Simulation summary

| crystal | space group | functional | remark | result |
|---|---|---|---|---|
| ordered Mo₀.₅W₀.₅O₂Cl₂ | Pm | DFT (PBEsol) | doubtful | conduction-band effective mass 0.95 m_e |
| CrVO₃ | R3c | HSE03 | not the ground state | total magnetic moment per atom 1.0 Bohr magnetons per atom |